one-shot HSE06 on r2SCAN+rVV10 orbitals and geometries gives a freestanding 6-cation-layer (100) slab cleaved from bulk C2/m β-Ga₂O₃ (indexed on a 12.2 × 3.0 × 5.8 Å cell, 2×1 cell, bare, doped with 2 N for O and 1 O vacancy per 35 Å² cell, dopants in the outermost cation layer) (remark: the same calculation in r2SCAN+rVV10 missed its lab check) a segregation energy from the film's middle (negative if favorable) of 0.045 eV per N.